Q: What does r²SCAN give for O-doped Σ5 (310)[001] symmetric tilt grain boundary of bcc W (interstitial site of lowest energy, 1 impurity atom per 0.79 nm²) (remark: this method missed its lab check)?
A: The solute segregation energy, referenced to an interstitial site in bulk W (negative values favour segregation) is -2.74 eV.